{"formula": "orthorhombic titanium cobalt boride TiCo2B4", "sg": "Immm", "xc": "r2SCAN", "electronic density of states near the Fermi level (within about 0.2 eV) [states/eV per atom]": 0.376}